GGA-PBEsol run on Pt2Cu5Ag in I4/mmm, no. 139 finished: S-wave velocity of the polycrystalline material = 2.131 km s⁻¹, elastic Debye temperature θ_D = 303.8 K
HSE run on SrYAu2Zn2 in C2/m finished: atomic volume = 23.4 Å3/atom